Calculated properties

orthorhombic Pb3SiGe4 (Pmm2) by PET-MAD-S 1.6 (machine-learned potential) -> E_f 0.21 eV per atom
rhombohedral ordered Mg0.8Zn0.2Se (R-3m) by r²SCAN -> calculated minimum direct band gap 1.959 eV